DFT results

trigonal ZnVSrF6(11-20) surface (space group P312), 10.8 Å film; PBEsol; EA 2.9 eV
orthorhombic PdHf (space group Cmcm), Pt dopant on a Pd site, 1 in 12; r²SCAN; ΔE_sub -1.1 eV
monoclinic CoLaC(010) surface (space group P2_1/c), 6.2 Å film; r2SCAN+rVV10; computed minimum direct energy gap 0.269 eV
γ-H4NBr; PET-MAD-S 1.6+D3(BJ) (machine-learned potential); bulk modulus K 18 GPa [expt.: H4NBr (cubic, Pm-3m): bulk modulus 16.2 GPa (single crystal, 250 K)]
La2Pt6Zn (space group P-3m1), (0001) surface, 18.2 Å film; HSE06 (remark: doubtful); workfunction 4.8 eV
tetragonal Cu5ZrSc4 (space group P4/mmm); r²SCAN; length of lattice vector a 3.225 angstrom; unit cell dimension c 16.38 angstrom; mass density 5.741 g/cm³; average nearest-neighbor distance 2.804 angstrom; shortest interatomic distance 2.800 angstrom
hexagonal ScRbTe2(11-20) surface (space group P6_3/mmc), 10.6 Å film; r2SCAN+D3(BJ); ionization potential 4.3 eV
rhombohedral ordered In0.5Ga0.5F3(11-20) surface (space group R-3), 5.2 Å film; r²SCAN; average nearest-neighbor distance 1.857 angstrom; slab thickness d between the centres of the outermost atoms 5.324 angstrom; shortest interatomic distance 1.733 angstrom